Calculated properties

1. SiH₃ adsorbate on tetragonal WSi₂(112) (Si termination) precovered with CH₃ at 4.8 nm⁻², periodic surface cell of 1.24 square nanometres: RPBE//rev-vdW-DF2 (remark: the same calculation in rev-vdW-DF2 missed its lab check on clean surfaces; an adsorbed state may be short-lived) change in adsorption energy relative to the clean surface (positive = weaker binding) 1.25 eV
2. hydrogen interstitial defect in a-In-Ga-O, In/Ga = 2/1, sample #3, 180 atoms: HSE06 (relaxed in HSE06) + transition-state theory with r2SCAN prefactors (remark: a learned potential made the glass; the activation energy is too high, to judge by measurements) diffusion activation energy of the defect (charge state +1, 100–400 °C) 1.28 eV, log10 of the diffusion pre-exponential factor D_0 in cm²/s, charge state +1, 100 to 400 °C -1.3
3. free-standing ZrO₂ slab (parent phase: polar orthorhombic Pca21, orientation: (101), cation layers: 8), c-axis polarization, 5 H₂O added to each side of the slab, in-plane cell area 37 Å²: r2SCAN+rVV10 (remark: not checked against measurements; includes the effect of the field from its faces' net charge; it may have no barrier to the lower form; only metastable) surface excess energy per unit area relative to the parent crystal and gaseous H₂O at 0 K, averaged over both sides -0.669 J/m^2, energy measured from the monoclinic (P21/c) bulk and a reservoir of free H₂O at 0 K -158.7 meV per cation, relative energy (vs. this slab's lowest-energy structure found) 12 meV per cation
4. two-step (AB) thermal ALD of W on single-crystal W(110), A = WOF₄, B = B₂H₆, doses: 10 Pa for 2 s then 100 Pa for 10 s, with 5 s purges: a mean-field microkinetic model on optB88-vdW//rev-vdW-DF2 (worse than guessing on published processes) (remark: this model missed its lab check; saturation is unsure, as dense layers rebuild the surface; self-limited growth) net growth per cycle (GPC) of W at 300 °C 12 atoms/nm², net growth per cycle (GPC) of W at 400 °C 12 atoms/nm²
5. Sb-substituted R3m InGaZnO₄ (In-site fraction 4%, dopant density 4.9×10²⁰ cm⁻³), crystal with separate Ga and Zn layers, neutral dopants in a periodic supercell, undoped r2SCAN lattice parameters, without SOC: LAK on r2SCAN geometries (remark: not checked against measurements) CB velocity ratio (doped/undoped, corrected for zone folding, at the E_F expected for 1 e⁻ per dopant) 0.95, fraction of spectral weight remaining in the unfolded conduction band at the one-electron-per-dopant filling level 82 %, antimony admixture in the conduction band at the level reached if each dopant gave one electron 3.5 %, projection of the pristine host conduction band onto the atom the dopant replaces, at the Fermi energy assuming one electron per dopant 1.1 %
6. gas-phase ion-pair formation e⁻ + TaCl4(hfac) → TaCl4⁺ + hfac⁻ + e⁻, hfac: hexafluoroacetylacetonato: PBE0-D3(BJ)//ωB97X-D3(BJ) (remark: not checked against measurements) E_th (thermochemical, 0 K) 7.30 eV
7. elementary step CH₃OH* → CH₃* + OH* on Mo(321) at an Br precoverage of 6.3 nm⁻², periodic surface cell of 1.11 square nanometres: optB88-vdW//rev-vdW-DF2 (remark: the same calculation in rev-vdW-DF2 missed its lab check on clean surfaces' barriers; a structure isn't fully relaxed; the layer rearranges into a higher form than its reference, and a lower one may exist; a lower path, on which other bonds change too, may exist; any barrier to entering the layer is left out) E_TS − E(gas-phase reactant) 0.17 eV
8. C1 W1 (P6̄m2), Y at the W position (Y_W): DFT (r2SCAN) (remark: not checked against measurements; may not be converged with the cell's size) Y impurity formation energy, referenced to bulk Y and bulk W 4.08 eV